| crystal | space group | case | theory | remark | electron affinity [eV] |
|---|---|---|---|---|---|
| Li2BH6N | No. 148 | (02-21) face, terminated by H over 2 H, from the bulk band edges | HSE06 hybrid DFT | - | 1.2 |
| TaCu2AgSe4 | No. 111 | (001) face, terminated by half a layer of Ag over 2 Se, from the bulk band edges | r2SCAN+rVV10 | - | 2.7 |
| CsLaP4O12 | P21 | (001) surface, ending in O (out of PO) over P (out of PO) and O, from the bulk band edges | r2SCAN meta-GGA | - | 2.5 |
| AgCu2PS4 | I-42m | (101) surface, ending in half a plane of Ag over S, from the bulk band edges | r2SCAN meta-GGA | - | 3.4 |
| BiCuO2 | C2/m | (111) surface, ending in O over O and Bi2Cu2, from the bulk band edges | r2SCAN meta-GGA | - | 3.6 |
| Mg2SrAs2 | No. 164 | (10-12) face, terminated by half a layer of Sr over Mg, from the bulk band edges | HSE06 hybrid DFT | - | 1.7 |
| InCs3P2 | No. 2 | (110) face, terminated by Cs over Cs and 2 Cs, from the bulk band edges | HSE06 hybrid DFT | - | 0.6 |
| Zn2VO3(PO4) | Cm | (010) surface, ending in Zn over O, from the bulk band edges | r2SCAN meta-GGA | - | 4.8 |
| Ru3Ti2As2 | No. 160 | (01-12) face, terminated by Ru over 2 Ti, from the bulk band edges | HSE06 hybrid DFT | - | 3.0 |
| scheelite-type CaSeO4 | - | (001) face, terminated by 2 O over CaSe, from the bulk band edges | r2SCAN meta-GGA | - | 3.6 |
| ordered Ge0.1875Si0.8125 | No. 1 | (1-23) face, terminated by GeSi7 over Ge2Si6, from the bulk band edges | HSE06 hybrid DFT | - | 4.2 |
| MoLa2CaO6 | No. 14 | (010) face, terminated by O over O and LaO, from the bulk band edges | r2SCAN+U | - | 2.5 |
| Fe2TlS3 | No. 11 | (10-1) face, terminated by Tl over S, from the bulk band edges | r2SCAN meta-GGA | - | 4.2 |
| C18H20N4NiO6 | P-1 | (1-10) surface, ending in H (out of H2O) over H, half a plane of C, C, H (out of CH), C, H, C (out of CH), H, half a plane of C, CO, H, HO (out of H2O) and N, from the bulk band edges | HSE06 hybrid DFT | - | 1.3 |
| Bi2Cs3Br9 perovskite | - | (10-10) face, terminated by CsBr over 2 Br, from the bulk band edges | HSE06 hybrid DFT | - | 3.1 |
| Ga2Te3 | No. 9 | (010) face, terminated by GaTe2 over Te, from the bulk band edges | r2SCAN+rVV10 | - | 4.0 |
| CaO2 | No. 33 | (210) face, terminated by O over Ca, from the bulk band edges | HSE06 hybrid DFT | - | -0.2 |
| double perovskite RuHoSr2O6 | - | (010) face, terminated by O over O and Sr, from the bulk band edges | HSE06 hybrid DFT | 4f levels left out | 4.2 |
| CoSc7Cl12 | R-3 | (11-20) surface, ending in Cl over Cl, from the bulk band edges | HSE06 hybrid DFT | - | 3.6 |
| YCo(CN)6 | P63/mmc | (10-10) surface, ending in 2 N over Y, from the bulk band edges | r2SCAN meta-GGA | - | 3.1 |
| In2Ag2SeS3 | No. 5 | (110) face, terminated by Ag over S and Ag, from the bulk band edges | r2SCAN+rVV10 | - | 5.2 |
| AlCaSiN3 | No. 4 | (10-1) face, terminated by N over Si, from the bulk band edges | HSE06 hybrid DFT | - | 0.0 |
| CuLa3O2S3 | No. 62 | (013) face, terminated by O over CuO, from the bulk band edges | HSE06 hybrid DFT | - | 2.4 |
| Al2Cu2Se3S | No. 5 | (110) face, terminated by Cu over Se, from the bulk band edges | r2SCAN meta-GGA | - | 3.6 |